The Pd_Bi defect in rhombohedral Bi2Se3 (#166) (dopant-favourable growth limit, (Δμ_Pd, Δμ_Bi) = (-0.55, -0.78) eV with respect to the elements) was studied in r²SCAN+rVV10 with HSE06 band edges (remark: not checked against measurements), where its formation energy (charge +1, Fermi level at VBM) equals 0.88 eV, its formation energy (charge 0, Fermi level at VBM) equals 1.19 eV, its formation energy (charge -1, Fermi level at VBM) equals 1.71 eV, its formation energy (charge -2, Fermi level at VBM) equals 2.68 eV, its formation energy (charge -3, Fermi level at VBM) equals 3.52 eV and its energy of defect formation with the Fermi level at the gap centre equals 1.19 eV. Within r²SCAN with HSE06 band edges, the Se_O defect in ζ-Nb2O5 (site 8f, 2 × Nb, mean distance 1.94 Å, growth optimized for incorporation, Δμ(Se) = -0.12 eV, Δμ(O) = -2.93 eV vs. elemental references) (remark: not checked against measurements) is found to have a formation energy (charge +5, Fermi level at VBM) of -10.55 eV, a formation energy (charge +4, Fermi level at VBM) of -8.20 eV, a formation energy (charge +3, Fermi level at VBM) of -5.05 eV, a formation energy (charge +2, Fermi level at VBM) of -3.01 eV, a formation energy (charge +1, Fermi level at VBM) of -0.10 eV and a formation energy (charge 0, Fermi level at VBM) of 2.41 eV. The Pt_i defect in cubic Sc2O3 (#206) (using elemental reference phases for the atomic chemical potentials) was studied in DFT-HSE06 (remark: a lower state may be missing; the guest may have taken a host atom's site; a hybrid suits this metal reservoir poorly; not checked against measurements), where its formation energy (charge -2, Fermi level at VBM) equals 14.62 eV. The Ir_Al defect in B3 AlSb (dopant-favourable growth limit, (Δμ_Ir, Δμ_Al) = (-1.59, -0.48) eV with respect to the elements) was studied in r²SCAN+rVV10 with HSE06 band edges (remark: not checked against measurements), where its formation energy (charge +2, Fermi level at VBM) equals 2.90 eV, its formation energy (charge +1, Fermi level at VBM) equals 3.07 eV, its formation energy (charge 0, Fermi level at VBM) equals 3.71 eV, its formation energy (charge -1, Fermi level at VBM) equals 4.75 eV, its formation energy (charge -2, Fermi level at VBM) equals 6.21 eV and its formation energy (charge -3, Fermi level at VBM) equals 8.44 eV.